DFT results

According to HSE06, the (110) surface of CaCuAs [I41md] (4.3 Å film) has a calculated band gap of 0.59 eV.
According to r2SCAN, an O atom occupying a N lattice site in La3ZnN [R-3c] (sublattice concentration 1/6) has a substitution energy of -2.89 eV.
At the PBEsol level, Cd substituting for Mg (site 1 of 4) in Mg9In2Al [P4/mmm] (1 in 36) shows a substitution energy of -0.11 eV.
According to MVS, a (100)-oriented surface of Pd5Au [C2/m] (11.3 Å slab) has a work function of 5.18 eV.
According to r2SCAN, a neutral vacant Co site (site 7 of 13) in Co13Pd [Cm] (periodic cell with 42 atoms) has a density of states within about 0.4 eV of the Fermi level of 0.847 states/eV per atom, a spin polarisation near the Fermi level of -69.26 %, a net spin moment of the cell of 69.83 μB and a largest spin moment on one atom of 2.022 μB.
According to PBEsol, SrLa2 [P-3m1] has a density of states within about 0.2 eV of the Fermi level of 1.569 states/eV per atom, a mean Fermi velocity of 2.038 10⁵ m/s, a shear modulus (Hill average) of 10.74 GPa, a Young's modulus (Hill average) of 27.49 GPa, an elastic constant C11 of 41.69 GPa and an elastic constant C12 of 16.15 GPa.
At the r²SCAN+SOC level, BaCa2Zn2Ga2 [R-3m] shows a density of states within about 0.2 eV of the Fermi level of 0.396 states/eV per atom.
At the PBEsol level, a neutral vacant O site (site 1 of 2) in BaSr2Ti3O9 [P-3m1] (periodic cell with 30 atoms) (remark: doubtful: the moment doesn't fit the electron count, so bands are partly filled on this k-mesh) shows a net spin moment of the cell of 0.779 μB and a largest spin moment on one atom of 0.118 μB.
According to r2SCAN, TaNbP2 [Pc] has a volume of 15.8 Å³ per atom.
At the HSE06 level, Ga2S2Te [I41md] shows a calculated widest gap near the Fermi level of 3.064 eV and a calculated gap between filled and empty levels of 3.064 eV.
At the HSE06 level, an In atom occupying a vanadium lattice site in Fr2VBr6 [Fm-3m] (sublattice concentration 1/4) shows a net spin moment of the cell of 2.645 μB and a largest spin moment on one atom of 1.085 μB.
According to LDA, a (100)-oriented surface of GaAl2PSb2 [Imm2] (4.2 Å slab) has a calculated band gap of 1.56 eV.
At the r2SCAN level, FeGaGe [Fddd] shows a net moment of 0.49 μB per atom.
According to r2SCAN, a neutral vacant U site in UV2 [Fd-3m] (V-rich case, periodic cell with 24 atoms) has a defect formation energy of 5.16 eV.
At the r²SCAN+SOC level, a (11-20)-oriented surface of TaWC2 [P-6m2] (4.4 Å slab) (remark: doubtful: it includes the strain energy of another functional's geometry) shows a surface energy of 3.39 J/m².
At the PBEsol level, O substituting for C in ZrTaAlC [P63mc] (5.56% O) shows a density of states within about 0.4 eV of the Fermi level of 0.330 states/eV per atom.